Simulation summary

formula & symmetry & system & method & remark & result \\
\hline
hexagonal Au2V & P6/mmm, hexagonal & - & RPA@r²SCAN & not the ground state; doubtful: it includes the strain energy of another functional's geometry & formation energy 0.1 eV per atom \\
monoclinic Ta2AlLaO8 & P2, monoclinic & - & GGA-PBEsol & - & volume 12 Å³ per atom \\
trigonal InB2NAs2 & P3m1, trigonal & - & PET-OMat-S (machine-learned potential) & - & formation energy 0.2 eV per atom \\
monoclinic Sn2Ba4Sb5 & P2/m, monoclinic & on the lattice of Ba4Sn2Bi5 & AM05 & - & density of states within about 0.4 eV of the Fermi level 0.469 states/eV per atom \\
monoclinic ordered Sc2Se0.25S1.25Te1.5 & Pm, monoclinic & - & rev-vdW-DF2 & - & density of states within about 0.4 eV of the Fermi level 0.218 states/eV per atom \\
tetragonal BiY2S2 & I4/mmm, tetragonal & - & GGA-PBEsol & - & theoretical band gap 0.0 eV \\
PtNi2Si6 & I4/mmm & - & DFT-LDA & - & density of states within about 0.2 eV of the Fermi level 0.304 states/eV per atom \\
monoclinic Bi3SbS3 & P21/m, monoclinic & - & WC & doubtful: it includes the strain energy of another functional's geometry & formation energy -0.2 eV per atom \\
triclinic Ga2TeSe2 & P1, triclinic & +2.4% biaxial strain in the (001) plane, other dimensions held & GLLB-SC & - & hole mass (harmonic mean over directions) 0.407 m_e \\
La6ZrNbBi10 & P-31m & - & PET-OMAD-S (machine-learned potential) & - & elastic constant C44 22.44 GPa; Poisson's ratio (Hill average) 0.315; longitudinal speed of sound in a polycrystal 2.942 km/s; transverse speed of sound in a polycrystal 1.530 km/s; elastic Debye temperature 165.6 K \\
AsOF & P21 & - & HISS & - & electron effective mass 1.07 electron masses \\
monoclinic ordered In0.5Ga0.5Bi & C2/m, monoclinic & - & PET-MAD-S 1.6 (machine-learned potential) & - & formation energy 0.1 eV per atom \\